Within PBEsol, InIrMgTi in #216 (remark: without LO-TO splitting) is found to have a highest zone-center phonon frequency of 312 cm-1.

Al2As2InP in #119 was studied in PET-MAD-S 1.6 (machine-learned potential) (remark: without LO-TO splitting), where its highest zone-center phonon frequency equals 403 cm-1.